| Crystal | Space group | Case | Method | Remark | Principal ²⁷Al hyperfine value (smallest in size) [MHz] | Principal ²⁷Al hyperfine value (middle in size) [MHz] | Principal ²⁷Al hyperfine value (largest in size) [MHz] |
|---|---|---|---|---|---|---|---|
| wurtzite AlN | P63mc | B on Al's site next to Y on Al's site, charge -1, spin 1/2, about Cs symmetry, nucleus: Al with 4 N at 1.88 to 1.92 Å and 1 B at 2.39 Å, 2.39 Å from the atom with the most spin, mean of 2 alike | HSE06 | the isotropic part lacks core polarization | 6.18 | -16.7 | -16.9 |